Calculated properties

Calculations on rhombohedral TbLi₃Te₃ in R3̄ with r2SCAN+rVV10 yield a shear modulus of 19 GPa and a Young's modulus of 47 GPa.
Calculations on rhombohedral VTa₂C₂ in R3̄m with r²SCAN yield a shear modulus of 172 GPa and a Young's modulus of 427 GPa.
Calculations on monoclinic Ti₆CN₃ in P2₁/m with r²SCAN yield a shear modulus of 121 GPa and a Young's modulus of 306 GPa.
Calculations on orthorhombic potassium tetrachloroplumbate(II) in Pbam with r²SCAN yield a shear modulus of 8 GPa and a Young's modulus of 22 GPa.
With r2SCAN+rVV10, we obtain for monoclinic H₅IO₆ in P2₁/c a shear modulus of 18 GPa and a Young's modulus of 44 GPa.
Calculations on tetragonal NiRbAs in P4/nmm with r²SCAN yield a shear modulus of 6 GPa and a Young's modulus of 16 GPa.
Calculations on Na4TeO5 in P-1 with r²SCAN yield a shear modulus of 45 GPa and a Young's modulus of 110 GPa.
Calculations on hexagonal GaPtMn with r²SCAN yield a shear modulus of 49 GPa and a Young's modulus of 132 GPa.